First-principles data

TiCu3Ga in Cmcm was studied in r²SCAN, where its permittivity at 633 nm (ε1) equals 2.5 and its permittivity at 633 nm (ε2) equals 16.